Simulation summary

Crystal & Symmetry & Theory & Reflectance (450 nm) [%] & Reflectance (550 nm) [%] & Reflectance (633 nm) [%] & Reflectance (650 nm) [%] \\
\hline
Cu5Zn2Al2 & C2/m & r²SCAN & 60 & 60 & 62 & 62 \\
Ga$_{4}$Au$_{3}$La & P4/mmm & r²SCAN & 59 & 62 & 54 & 55 \\
Cu2CdMnS4 & I-42m & r²SCAN & 26 & 14 & 7 & 6 \\
Sn$_{2}$Au$_{4}$Sr$_{3}$ & C2/m & r²SCAN & 52 & 52 & 53 & 53 \\
Al$_{2}$Nb$_{3}$Hf$_{3}$ & Pmmm & r²SCAN & 55 & 56 & 57 & 57 \\
In$_{4}$Au$_{6}$Sr & P$\bar{6}$ & r²SCAN & 61 & 66 & 74 & 75 \\
Pt$_{2}$Nb$_{3}$Ti$_{3}$ & R32 & r²SCAN & 62 & 69 & 67 & 66 \\
Sn$_{2}$ZnMg$_{2}$Y & Pmc2$_{1}$ & r²SCAN & 63 & 57 & 56 & 56 \\
Cu$_{4}$Ni$_{2}$Sc & I4/mmm & r²SCAN & 53 & 56 & 60 & 59 \\
SnLa$_{4}$PTe$_{2}$ & P2/m & r²SCAN+rVV10 & 34 & 32 & 29 & 30 \\
Ag$_{5}$La$_{4}$Sr & P4/mmm & r²SCAN & 42 & 54 & 50 & 51 \\
CuNi$_{3}$Ca$_{2}$Ge$_{4}$ & P$\bar{4}$m2 & r²SCAN & 41 & 54 & 62 & 63 \\
InRh$_{2}$Ca & P4/mmm & r²SCAN & 47 & 53 & 58 & 59 \\
SnCuPd$_{2}$ & Pmmn & r²SCAN & 41 & 47 & 54 & 56 \\
Zn$_{5}$Cu$_{4}$Rh & P4/mmm & r²SCAN & 57 & 64 & 77 & 78 \\
PtPdHf & I4mm & r²SCAN & 38 & 38 & 41 & 43 \\
CaRu4P12 & Im-3 & r²SCAN & 44 & 39 & 35 & 34 \\
ZnPt$_{4}$La$_{2}$As$_{3}$ & P$\bar{4}$m2 & r²SCAN & 45 & 46 & 47 & 47 \\
Au$_{3}$Zr$_{2}$ & I4/mmm & r²SCAN & 44 & 44 & 49 & 49 \\
Zr5PtZn4 & P4/mmm & r²SCAN & 52 & 58 & 56 & 56 \\
SmTiGe & I4/mmm & r²SCAN & 39 & 48 & 49 & 49 \\
Ti3MoIr2 & Cmmm & r²SCAN & 57 & 64 & 63 & 63 \\
TlAgO2 & R-3m & r²SCAN & 22 & 22 & 21 & 21 \\
Pt$_{2}$Sr$_{3}$Ge$_{2}$ & Immm & r²SCAN & 51 & 53 & 51 & 50 \\
RhHf$_{2}$ & I4/mmm & r²SCAN & 51 & 58 & 51 & 50 \\
Al$_{9}$Ni$_{3}$Mg & C2/m & r²SCAN & 65 & 65 & 67 & 67 \\
ZnMg$_{14}$Sc & P4/mmm & r²SCAN & 83 & 85 & 85 & 85 \\
PdTiP & P$\bar{6}$2m & r²SCAN & 46 & 52 & 52 & 51 \\
Co$_{2}$CrTi$_{3}$ & P4/mmm & r²SCAN & 56 & 53 & 49 & 48 \\
Hf2Be2Tl & Cmmm & r²SCAN & 49 & 47 & 49 & 49 \\
Ca3Mg4Au4 & Immm & r²SCAN & 63 & 73 & 77 & 78 \\
Ac4NiRhBr2 & P2/m & r²SCAN+rVV10 & 33 & 30 & 36 & 38 \\